Al$_{2}$CuIr [P$\bar{6}$m2] by DFT-LDA -> density of states within about 0.2 eV of the Fermi level 0.529 states/eV per atom, mean Fermi velocity 5.022 10⁵ m/s
SnSi$_{2}$ [I$\bar{4}$m2], on the lattice of GeSi2 by HSE06 hybrid DFT -> theoretical band gap 0.44 eV
tau-manganese aluminum [P4/mmm], -1% uniaxial strain along [100] by BEEF-vdW -> net magnetic moment 1.18 μB per atom
CaTlNaS$_{2}$ [C2/m] by PET-OMAD-S+D3(BJ) (machine-learned potential) -> volume 23.8 Å³ per atom
KNaAg2Se2 [P-3m1] by r2SCAN meta-GGA -> mean electron effective mass 0.08 electron masses
AgW$_{5}$ [Cmmm], -1% biaxial strain in the (001) plane by MACE-MPA-0 (machine-learned potential) (remark: without LO-TO splitting) -> highest zone-center phonon frequency 168 cm⁻¹
Heusler Fe$_{2}$MnSi by HSE06 hybrid DFT -> density of states within about 0.2 eV of the Fermi level 0.659 states/eV per atom, spin polarisation near the Fermi level -60.33 %, largest spin moment on one atom 3.411 μB
PbIn2S2Te2 [R3m] by optB88-vdW -> formation energy -0.46 eV per atom
GaAlBaB$_{2}$O$_{7}$ [R3] by r2SCAN meta-GGA (remark: doubtful) -> hole mass (harmonic mean over directions) 5.703 m_e
Au$_{2}$NaKTe$_{2}$ [Amm2] by r2SCAN+D3(BJ) (remark: without LO-TO splitting) -> highest zone-center phonon frequency 194 cm⁻¹
W$_{2}$SnSe$_{6}$ [C2/m] by r2SCAN+rVV10 -> bulk modulus 39 GPa
HgAgPTe$_{4}$ [Pc] by DFT (PBEsol) (remark: without LO-TO splitting) -> highest zone-center phonon frequency 324 cm⁻¹
Hg2SiSe2S2 [P1] by MACE-MPA-0 (machine-learned potential) -> shear modulus (Hill average) 16.04 GPa, Young's modulus (Hill average) 40.86 GPa, highest zone-centre vibration of the computed cell 452.7 cm⁻¹, energy of mixing from Hg2SiS4 and Hg2SiSe4 in the I-4 structure 5.324 meV/atom, Poisson's ratio (Hill average) 0.274, longitudinal speed of sound in a polycrystal 2.953 km/s
CaMg2NAs [P4/mmm] by MS2 -> volume 17.0 Å³ per atom
InSc$_{2}$YN$_{4}$ [P4/mmm], +2% biaxial strain in the (001) plane by DFT (PBEsol) -> lowest optical phonon at the zone centre (negative if imaginary) -148.4 cm⁻¹
Cu$_{5}$AgPt$_{2}$ [I4/mmm] by PET-OMAD-S (machine-learned potential) -> lowest optical phonon at the zone centre (negative if imaginary) 12.52 cm⁻¹